HSE06 hybrid DFT predicts that TiV2N [No. 129] has an E_form of -0.99 eV atom⁻¹. r2SCAN+rVV10 gives Mg2Cd2ZnSe5 [No. 119] (remark: doubtful: it includes the strain energy of another functional's geometry) an E_form of -1.02 eV atom⁻¹. optB88-vdW predicts that MgWRu2 [No. 123] (remark: doubtful: it includes the strain energy of another functional's geometry) has an E_form of -0.13 eV atom⁻¹. MACE-MPA-0 (machine-learned potential) gives Rb3NbO4 [Imm2] an E_form of -2.19 eV atom⁻¹. r2SCAN meta-GGA gives MgCdS2 [No. 141] an E_form of -1.20 eV atom⁻¹. TM predicts that Au2ZnCl4 [No. 82] (remark: doubtful: it relaxed to a cell whose proportions differ from the given one's by over 8%) has an E_form of -0.36 eV atom⁻¹. HSE06+D3(BJ) gives Mo2S2SeTe [No. 8] an E_form of -0.79 eV atom⁻¹. SCAN gives ScRhZn4 [No. 216] (remark: doubtful: it includes the strain energy of another functional's geometry) an E_form of -0.57 eV atom⁻¹. rSCAN predicts that YW2Si2C [No. 123] has an E_form of -0.41 eV atom⁻¹. SCAN+rVV10 gives Mg2ZrTiO6 [C2/m] (remark: doubtful: it includes the strain energy of another functional's geometry) an E_form of -3.31 eV atom⁻¹. PET-OMat-S (machine-learned potential) predicts that Ag5In [No. 12] has an E_form of -0.05 eV atom⁻¹. MACE-MPA-0 (machine-learned potential) predicts that scandium orthoarsenate [No. 65] has an E_form of -2.28 eV atom⁻¹. PET-OMat-S (machine-learned potential) gives ZrNbMn2 [No. 123] an E_form of -0.12 eV atom⁻¹. r2SCAN meta-GGA gives RuGeSi [P-62m] an E_form of 0.11 eV atom⁻¹. DFT (PBEsol) gives CaZn3O4 [No. 115] an E_form of -1.78 eV atom⁻¹. r2SCAN+D3(BJ) gives TiPt2S3Se3 [No. 156] an E_form of -0.78 eV atom⁻¹. DFT (PBEsol) predicts that aluminium diboride [No. 191] has an E_form of -0.07 eV atom⁻¹. Experimentally, AlB2 (P6/mmm) has a formation enthalpy of -16 kcal/mol (298 K). OFR2 gives WCrSi2C4 [No. 156] (remark: doubtful: it includes the strain energy of another functional's geometry) an E_form of 0.16 eV atom⁻¹. r2SCAN meta-GGA gives barium indium oxide [No. 121] an E_form of -2.25 eV atom⁻¹. r2SCAN meta-GGA predicts that YHfSbO6 [P312] has an E_form of -2.95 eV atom⁻¹. DFT (PBEsol) gives Hf2ZrTa3Fe6 [No. 65] an E_form of -0.24 eV atom⁻¹. HSE06 hybrid DFT gives YAsO2F2 [No. 115] (remark: doubtful: it includes the strain energy of another functional's geometry) an E_form of -2.54 eV atom⁻¹. DFT-LDA gives MgHg2O3 [No. 156] (remark: doubtful: it includes the strain energy of another functional's geometry) an E_form of -1.20 eV atom⁻¹. SG4 gives Ba2BiInS5 [Cmc21] an E_form of -1.25 eV atom⁻¹. SCAN predicts that titanium(IV) sulfide [No. 29] (remark: doubtful: it includes the strain energy of another functional's geometry) has an E_form of -1.35 eV atom⁻¹. When TiS2 (hexagonal, P-3m1) is measured, the formation enthalpy is -407.1 kJ/mol (298 K). PET-OMAD-S (machine-learned potential) predicts that ScZrP2 [R-3m] has an E_form of -1.53 eV atom⁻¹. HSE06 hybrid DFT predicts that indium antimonate [No. 14] has an E_form of -1.54 eV atom⁻¹. DFT (PBEsol) predicts that Zn5S4Te [No. 44] has an E_form of -0.71 eV atom⁻¹. AM05 gives Ga2Al4N5P [P3m1] (remark: doubtful: it includes the strain energy of another functional's geometry) an E_form of -0.94 eV atom⁻¹. DFT (PBEsol) predicts that MgZn2Se2Te [No. 36] has an E_form of -0.74 eV atom⁻¹. DFT (PBEsol) gives matlockite-type SrFI an E_form of -2.99 eV atom⁻¹. HSE06+D3(BJ) gives Ga2Te5 [C2/m] an E_form of -0.27 eV atom⁻¹.